DFT results

AgInGe₂O₆ (No. 146) | SevenNet-0 (machine-learned potential) | lowest zone-centre optic mode frequency (negative when imaginary) 81.11 cm⁻¹
SrGe₂S₃ (No. 164) | DFT-HSE06 | calculated minimum direct band gap 1.452 eV | reciprocal of the direction-averaged inverse hole effective mass 0.283 mₑ